* a bilayer of GaSe-type GaInSe2 (Se-In-Ga-Se from the bottom) on ZrSe2 in AbC AccA stacking, sites lettered from the bottom, anions in capitals, strained to a common lattice: LDA (remark: not checked against measurements) Ev vs. top-surface vacuum level -5.469 eV, E_CBM − E_vac (top side) -5.054 eV
* ZrSSe (Se-Zr-S upward) on SnS2, AbC BaC stacked heterobilayer, atomic planes listed from the bottom, A/B/C for anions, layers strained to share one in-plane unit cell: LDA (remark: not checked against measurements) Ev vs. top-surface vacuum level -5.892 eV, E_CBM − E_vac (top side) -5.485 eV